First-principles data

formula; space group; case; method; remark; result
Cu₃Nb₂O₈; P1̄; -; r2SCAN meta-GGA; -; energy of formation -1.88 eV/atom
CoPO3F·3H2O; P-1; (101) surface, ending in 2 H (out of OH2) over O, FH, O (out of OH2) and OH, from the bulk band edges; HSE06 hybrid DFT; -; ionization energy 6.72 eV
InAsO4·H2O; P-1; (010) surface, ending in O over H, from the bulk band edges; r2SCAN meta-GGA; -; ionization energy 7.40 eV
Co₂S₆Ta₉; P6̄2m; -; r2SCAN meta-GGA; -; energy of formation -0.83 eV/atom
thortveitite-type zinc pyrophosphate; -; vacant O site (Va_O), Wyckoff site 8j, x = 0.22, y = 0.15, z = 0.22, optimal growth conditions for forming the defect; r2SCAN with HSE06 band edges; further charges may be stable; formation energy with Fermi level in mid gap 1.31 eV
GdTe₂Tl; R3̄m; (101̄4) face, top layer Te, then TlGd; r2SCAN+rVV10; -; moment within spheres of topmost atoms (Gd) 7.03 μB
NpCu4Al8; I4/mmm; (100) surface, ending in Al over Al and 4 Cu; r2SCAN meta-GGA; -; work function 4.46 eV
AlVO₄ (aluminum vanadate); I4̄; (100) face, top layer half a plane of O, then O; r2SCAN meta-GGA; -; surface energy 0.82 J/m2
CuSe₃ThTl; Cmcm; Cr substitutional on Cu (Cr_Cu), under the most favorable growth conditions for the defect; r2SCAN+rVV10 with HSE06 band edges; -; formation energy with Fermi level in mid gap 0.99 eV
Y4Rh3Zn; Pmmm; (011) surface, ending in half a plane of YZn over YRh; r2SCAN meta-GGA; -; "outer atoms move out from slab middle (Zn) 0.25 Å; outer atoms move out from slab middle (Y) -0.39 Å"
B-Ta2O5; C2/c; O vacancy, site 8f at 0.11 0.45 0.97; DD-RSH-CAM; further charges may be stable; "zero phonon line (hole capture at charge +1) 4.59 eV; relaxation energy (hole capture at charge +1) 1.18 eV; mean phonon energy (hole capture at charge +1) 76 meV; lower bound on the Huang Rhys factor (hole capture at charge +1) 15.4; classical barrier to nonradiative capture (hole capture at charge +1) 2.48 eV; emission peak if radiative (hole capture at charge +1) 3.42 eV"
cubic copper nitride; -; interstitial N (Nᵢ), at the chemical potentials of the host's decomposition phases; r2SCAN with HSE06 band edges; further charges may be stable; formation energy with Fermi level in mid gap 3.88 eV
CaO₈Zn₇; P3m1; (101̄0) face, top layer CaZnO₂, then Zn₂O₂, from the bulk band edges; HSE06 hybrid DFT; -; electron affinity 2.20 eV
Ca₂LaNbO₆; Pc; Zr substitutional on La (Zr_La); r2SCAN with HSE06 band edges; further charges may be stable; "unpaired electrons (charge +1) 0.00; unpaired electrons (charge 0) 1"
FLa₃Mo₄O₁₆; P1̄; -; r2SCAN with HSE06 band edges; -; p type limit above valence band 2.03 eV
AuPO₄ (gold(III) phosphate); C2/c; (111̄) face, top layer O (out of PO₂), then PO (out of PO₂) and O, from the bulk band edges; HSE06 hybrid DFT; -; ionization energy 9.03 eV
Cd₂HgMgS₄; I4̄2m; Eu substitutional on Hg (Eu_Hg); r2SCAN+rVV10 with HSE06 band edges; -; "transition level above valence band (+1/0) 0.85 eV; transition level below conduction band (+1/0) 1.37 eV"
monoclinic sodium antimony disulfide; -; Ni substitutional on Sb (Ni_Sb); r2SCAN with HSE06 band edges; -; "unpaired electrons (charge 0) 1; unpaired electrons (charge -1) 2; unpaired electrons (charge -3) 0.00"
α-quartz silica; -; Ga–Hf defect pair (Ga_Si–Hf_Si); HSE06 hybrid DFT; Ga_Si–Hf_Si(-1) is lower with its parts further apart; binding energy (positive if they attract) (Ga_Si(-1) + Hf_Si(0) → Ga_Si–Hf_Si(-1)) -0.17 eV
scheelite-type ScVO4; I41/a; (001) surface, ending in 2 O over ScV, from the bulk band edges; r2SCAN meta-GGA; -; ionization energy 8.06 eV
Te₃Ti₂; R3̄; (21̄1̄6) face, top layer 3 Te, then Ti; r2SCAN+rVV10; -; work function 4.56 eV
Ag₂O₈P₂V; P2₁/c; (011) face, top layer Ag (out of Ag₂O), then half a plane of O, half a plane of O, AgO (out of Ag₂O) and O; r2SCAN+U; -; outer atoms move out from slab middle (Ag) -0.25 Å
HgNa₄P₂; R3̄m; antisite Hg on the Na sublattice (Hg_Na), 6c site (0, 0, 0.4), most favorable growth conditions for this defect; r2SCAN+rVV10 with HSE06 band edges; -; "formation energy with Fermi level at valence band top (charge +1) 0.35 eV; formation energy with Fermi level at valence band top (charge -1) 2.03 eV"
monoclinic gallium oxide; -; C substitutional on O (C_O); HSE06 hybrid DFT; -; "net spin moment (charge +4) 0 μB; net spin moment (charge 0) 0 μB; net spin moment (charge -1) 1 μB; net spin moment (charge -2) 0 μB"